Simulation summary

[r²SCAN + defect scattering theory] zirconium trialuminide (I4/mmm, #139), W_Al, Al sublattice 4d, Strukturbericht D0_23 (remark: not checked against measurements): residual resistivity in the dilute limit (averaged over directions) = 70.8 μΩ cm per at.%, residual resistivity in the dilute limit (along a) = 54.4 μΩ cm per at.%, residual resistivity in the dilute limit (along c) = 104 μΩ cm per at.%
[RPBE + defect scattering theory] RuSi (Pm-3m), Co on Ru's site (remark: not checked against measurements; it's magnetic in only some functionals): residual resistivity in the dilute limit = 1.56 μΩ cm per at.%
[RPBE + defect scattering theory] gold (Fm-3m, #225), Mn_Au (remark: the functionals differ widely): residual resistivity in the dilute limit = 2.67 μΩ cm per at.%
[RPBE + defect scattering theory] molybdenum (Im-3m, #229), Br_Mo: residual resistivity in the dilute limit = 8.14 μΩ cm per at.%
[PBEsol + defect scattering theory] pentatitanium trisilicide (P6_3/mcm, #193), off-center Cl on Ti's site, crystallographic position 4d, occupied by Ti in the ideal crystal (remark: not checked against measurements; only the initial slope, as a whole at.% may add far less): residual resistivity in the dilute limit (averaged over directions) = 113 μΩ cm per at.%
[r²SCAN + defect scattering theory] Al8Mo3 (C2/m), off-center C on Mo's site, the 2a Mo site, cell with β = 101° (remark: not checked against measurements; only the initial slope, as a whole at.% may add far less; another form has nearly the same energy; may not be converged with the cell's size): residual resistivity in the dilute limit (averaged over directions) = 5060 μΩ cm per at.%, residual resistivity in the dilute limit (along a) = 4270 μΩ cm per at.%, residual resistivity in the dilute limit (along b) = 7700 μΩ cm per at.%, residual resistivity in the dilute limit (along c) = 3660 μΩ cm per at.%
[PBEsol + defect scattering theory] copper dialuminide (I4/mcm, #140), Ru_Al (remark: not checked against measurements): residual resistivity in the dilute limit (averaged over directions) = 16.1 μΩ cm per at.%
[RPBE + defect scattering theory] Al1 Zr3 (Pm-3m, #221), off-center Cl on Al's site (remark: not checked against measurements): residual resistivity in the dilute limit = 18.8 μΩ cm per at.%